DFT results

- p-OSG (SiCOH) with 2 CH3 per 3 Si (cell composition Si27C18O45H54), reaction Si-CH3 + H2O → Si-OH + CH4 of one molecule with one Si-CH3 bond, at one 1.84 Å bond picked for a low product, with the attacked Si bonded to 3 O and 1 C, and the leaving C to 3 H and 1 Si at angles of 110°, 111° and 111° to the bond: PBE0-D3(BJ) on r²SCAN+rVV10 geometries (remark: the same calculation in r2SCAN+rVV10 missed its lab check on reaction energies; the glass is a bond-switching model) ΔEr (free gas + empty glass → reacted glass + free gaseous byproduct, < 0 if favorable) -1.17 eV
- the reaction NCCN* → 2 CN* on Ru(0001): optB88-vdW//rev-vdW-DF2 (remark: not checked against measurements) reaction energy for separately adsorbed reactants and products -1.12 eV
- scission of a ring bond in cyclo[CCHCH(O)CHCH]*, yielding CHCH(O)CHCHC*, on W(110): optB88-vdW//rev-vdW-DF2 (remark: not checked against measurements) reaction energy for separately adsorbed reactants and products -0.53 eV
- nickel–ligand bond scission Ni(CH3N(CH2)CH2CH2N(CH3)CH3)Cl2* → NiCl2* + CH3N(CH2)CH2CH2N(CH3)CH3* on Ni/Si-terminated NiSi(111): r²SCAN+rVV10//rev-vdW-DF2 (remark: this method puts whole depositions too far uphill) reaction energy for separately adsorbed reactants and products -0.31 eV